Computed values

According to r2SCAN meta-GGA, hexagonal YPd2In in P63/mmc, No. 194 has an absorptive part of the interband relative permittivity at 0.5 eV of 84, an absorptive part of the interband relative permittivity at 0.75 eV of 27, an absorptive part of the interband relative permittivity at 1 eV of 19, an absorptive part of the interband relative permittivity at 1.25 eV of 14, an absorptive part of the interband relative permittivity at 1.5 eV of 9.7 and an absorptive part of the interband relative permittivity at 2 eV of 5.8.

At the r²SCAN+U level, triclinic MgCr3(SO4)6 in P1, No. 1 shows an effective hole mass 5° away from the [101] direction of 4.2 m_e, an effective mass of holes at 20° to the ac-plane normal of 7.7 m_e and an effective hole mass 20° away from the [10−1] direction of 17 m_e.

At the r2SCAN meta-GGA level, monoclinic Ca3IrO6 in P21/c, No. 14 shows a conduction-band effective mass of 1.30 m_e.

According to r2SCAN meta-GGA, Mg7Ag in Fm-3m has a C_abs/V of a small sphere in water (400–700 nm) of 5.5 μm²/μm³ and a C_abs/V of a small sphere in water (700–1350 nm) of 1.1 μm²/μm³.

According to r2SCAN meta-GGA, tetragonal YZnSn2 in P4/mmm, No. 123 has a DOS at EF of 0.47 per eV per atom.

According to r²SCAN+U, α-Fe2O(PO4) has an energy separation to the next valence band of the same spin of 0.00 eV.

At the r2SCAN meta-GGA level, W2Rh3B5 in Imm2 shows a density of states at the Fermi level with spin-orbit coupling of 0.36 per eV per atom and a cohesive energy with SOC of 6.53 eV/atom.

According to r2SCAN meta-GGA, hexagonal YbPdIn in P-62m, No. 189 has a G-modulus of 26.7 GPa, a modulus of elasticity of 71.9 GPa, a Poisson coefficient of 0.35, a calculated density of 10 g cm⁻³, a K of 78.5 GPa and a universal anisotropy factor AU of 0.84.

At the r²SCAN+rVV10 level, orthorhombic Hg2SiO4 in Fddd, No. 70 shows an energy separation between the two highest valence bands of 0.30 eV.

According to r2SCAN meta-GGA, rhombohedral Mg4Pt2Cu in R-3m, No. 166 has a cell volume per atom of 17.2 Å3/atom.

At the r²SCAN+rVV10 shifted to the HSE06 gap level, monoclinic In3AsSe3 in Cm, No. 8 shows a calculated absorption edge offset above Eg of 0.24 eV, a photon energy hν at the 10 per micron onset of direct absorption of 2.66 eV, an absorption coefficient at 589 nm from direct transitions of 5.5 per μm and a photovoltaic efficiency limit of a 0.5 μm film from direct optical transitions of 23.2 %.

At the r2SCAN meta-GGA level, tetragonal Sr2MnPd3Sb4 in P-4m2, No. 115 shows an electric field gradient Vzz at Sr of 1.66 ×10²¹ V/m², a Sr quadrupolar asymmetry parameter ηQ of 0.17, a magnitude of e²qQ/h at the Sr site of 12.2 MHz, a highest NQR transition frequency for Sr of 2.03 MHz, an electric field gradient Vzz at Mn of 0.42 ×10²¹ V/m² and a Mn quadrupolar asymmetry parameter ηQ of 0.00.